## P vacancy near the pseudomorphic In<sub>0.5</sub>Ga<sub>0.5</sub>As/InP(001) interface, 8.2 Å into the InP from interface 1, at a site bonded to 4 In
HSE06 results
remark: one site in one model; shallow levels aren't counted
stable charge from the valence band maximum to the conduction band minimum of In<sub>0.5</sub>Ga<sub>0.5</sub>As: 1 e

## vacant indium site near the boundary between the Al<sub>2</sub>O<sub>3</sub> overlayer and arsenic-terminated In<sub>0.5</sub>Ga<sub>0.5</sub>As(001), 2.3 Å into the In0.5Ga0.5As from interface 2, the lower As-terminated (001) face of In0.5Ga0.5As against Al2O3, at a site bonded to 4 As
HISS results
remark: one site in one model; shallow levels aren't counted; the defect moves or rebonds away from this site
stable charge from the valence band maximum to the conduction band minimum of In<sub>0.5</sub>Ga<sub>0.5</sub>As: 1 e